DFT results

According to PBEsol+DMFT, full-Heusler FeCo2Ga (110) (thickness t = 8.0 Å) has a largest lasting moment of a d shell in the paramagnet of 2.595 μB and a largest instantaneous moment of a d shell of 2.793 μB. At the WC level, nickel germanide (10-10) [P6/mmm] (thickness t = 5.7 Å) shows a computed band gap of 0.00 eV. At the r²SCAN+SOC level, substitutional Ru on the Pd site (next to 6 Ge, 2 Ni and 2 Pt) in PtPd2Ni5Ge8 [Pm] (substitution level 1/4) (remark: doubtful: it includes the strain energy of another functional's geometry) shows a substitution energy of 0.21 eV. At the DFT-HSE06 level, neutral Sc on the Pd site (site 3 of 3) in Ba2ScPd4Sn3 [P-4m2] (30 atoms/cell) shows a density of states within about 0.4 eV of the Fermi level of 0.480 states/eV per atom. At the DFT-PBEsol level, the (100) surface of Zr3GeO [Cmcm] (3.5 Å film) shows a work function of 3.41 eV. According to DFT-PBEsol, ordered Mg0.4Zn0.6S0.4Te0.6 (11-20) [R3m] (thickness t = 6.3 Å) has a computed smallest direct gap of 2.122 eV. According to BLYP, GeSi6C (11-20) [R3m] (thickness t = 3.7 Å) (remark: doubtful: it includes the strain energy of another functional's geometry) has a surface energy of 0.72 J/m². According to HISS+SOC, a (110) film of MgIrZn (about 9 Å thick) has a computed band gap of 0.00 eV. According to DFT-HSE06, the (001) surface of Tl2ZnF4 [I4/mmm] (13.8 Å film) has a surface energy of 0.05 J/m². At the DFT-r2SCAN level, ordered In0.6Al0.4P0.8As0.2 (010) [Imm2] (thickness t = 8.1 Å) shows a surface energy of 0.79 J/m². According to DFT-r2SCAN, substitutional Ru on the Ir site in La5Ir2O12 [C2/m] (substitution level 1/4) has a density of states within about 0.4 eV of the Fermi level of 0.173 states/eV per atom, a spin polarisation near the Fermi level of -18.70 %, a net spin moment of the cell of 0.991 μB and a largest spin moment on one atom of 1.165 μB. According to OFR2, neutral In on the Al site in In5AlAs6 [P-1] (48 atoms per supercell, pure elements as reference) (remark: doubtful: it includes the strain energy of another functional's geometry) has a defect formation energy of 0.07 eV.